Calculations on the reaction HfCl4 → HfCl3* + Cl* at a full inhibitor layer of (dimethylamino)trimethylsilane (bound by SiMe3(NMe2) → SiC3H9* + C2H6N*; 0.8 per nm²) on clean, unfunctionalized surface of amorphous HfO2 (1.19 nm² cell, gas at 10 Pa) with transition-state theory on ωB97M-V//r2SCAN+rVV10 (remark: not checked against measurements; from a constrained structure, not a true saddle; one patch of a glass that a learned potential made; with estimated vibrations) yield a log10 of the forward rate constant from the adsorbed state (s⁻¹) at 250 °C of 12.4.